Calculated properties

According to r2SCAN+rVV10, a free-standing (100) film of 12 cation layers cut from monoclinic (P21/c) HfO2 (bare) (remark: not checked against measurements) has a ⟨d_bond⟩ in cation layer 1 from the surface (both faces averaged) of 2.074 angstrom, a ⟨d_bond⟩ in cation layer 2 from the surface (both faces averaged) of 2.121 angstrom, a ⟨d_bond⟩ in cation layer 3 from the surface (both faces averaged) of 2.126 angstrom, a ⟨d_bond⟩ in cation layer 4 from the surface (both faces averaged) of 2.125 angstrom, a ⟨d_bond⟩ in cation layer 5 from the surface (both faces averaged) of 2.125 angstrom and a ⟨d_bond⟩ in cation layer 6 from the surface (both faces averaged) of 2.125 angstrom. At the r2SCAN+rVV10 level, a free-standing (110) slab of cubic (Fm-3m) ZrO2 with 8 cation layers (with 2 adsorbed H2O per face in a 36 Å² surface unit cell) (remark: not checked against measurements; the film left that phase as it relaxed, and what it became depends on the search) shows a ⟨d_bond⟩ in cation layer 1 from the surface (both faces averaged) of 2.119 angstrom, a ⟨d_bond⟩ in cation layer 2 from the surface (both faces averaged) of 2.135 angstrom, a ⟨d_bond⟩ in cation layer 3 from the surface (both faces averaged) of 2.138 angstrom and a ⟨d_bond⟩ in cation layer 4 from the surface (both faces averaged) of 2.139 angstrom. According to r2SCAN+rVV10, an unsupported 8-cation-layer Hf0.5Zr0.5O2 (112) slab cleaved from the tetragonal P42/nmc phase (Miller indices referred to a 3.6 × 3.6 × 5.2 Å cell, alternating Hf and Zr planes, 5 H2O adsorbed per 37 Å² cell on each surface) (remark: not checked against measurements; the film left that phase as it relaxed, and what it became depends on the search) has a ⟨d_bond⟩ in cation layer 1 from the surface (both faces averaged) of 2.133 angstrom, a ⟨d_bond⟩ in cation layer 2 from the surface (both faces averaged) of 2.128 angstrom, a ⟨d_bond⟩ in cation layer 3 from the surface (both faces averaged) of 2.137 angstrom and a ⟨d_bond⟩ in cation layer 4 from the surface (both faces averaged) of 2.135 angstrom.